First-principles data

The (100) surface of Ga2AlAsSb2 (I-4m2) (8.0 Å film) was studied in PBE+D3(BJ), where its workfunction equals 4.40 eV.
Within rVV10, a two-dimensional structure of tantalum molybdenum selenide (TaMoSe4) (Cm) (thickness of 5 layers) is found to have a workfunction of 5.59 eV.